Q: What does HSE06 give for ordered GeS₀.₅Te₀.₅ (space group Cm) (+0.5% biaxial strain in the (100) plane)?
A: The calculated smallest direct gap is 1.087 eV, the energy relative to the unstrained cell is 0.283 meV/atom and the mean in-plane stress, positive in tension is 0.415 GPa.

Task: estimate the HSE06+D3(BJ) result for Hf2SnSSe5 (space group P3m1) (+0.8% uniaxial strain along [11-20]).
Answer: calculated smallest direct gap 1.686 eV, energy relative to the unstrained cell 0.574 meV/atom and uniaxial stress, positive in tension 0.967 GPa

Task: estimate the HSE06 result for ordered Mg₀.₇₅Hg₀.₂₅S (space group P4̄3m) (-1.5% uniaxial strain along [001]).
Answer: calculated smallest direct gap 2.848 eV

Q: What does PBE0-1/3 give for As2SSe2 (space group R-3m) (-0.75% biaxial strain in the (0001) plane)?
A: The calculated smallest direct gap is 1.710 eV.

Task: estimate the HSE06 result for CuAl₂AsS₂ (space group I4̄m2).
Answer: calculated smallest direct gap 2.025 eV

Q: What does Hartree-Fock+SOC give for AgLiHgSiSe4 (space group I-4)?
A: The calculated smallest direct gap is 7.433 eV.

Task: estimate the LDA result for RbCdSbF₆ (space group P312).
Answer: calculated smallest direct gap 3.760 eV

Q: What does HSE06 give for FrYTe₂ (space group P6₃/mmc)?
A: The calculated smallest direct gap is 2.502 eV.